Calculated properties

Compound & Symmetry & Method & Remark & net magnetization [μB/atom] \\
\hline
cubic CoPt$_{7}$ & Fm$\bar{3}$m, #225 & optB86b-vdW & doubtful & 0.47 \\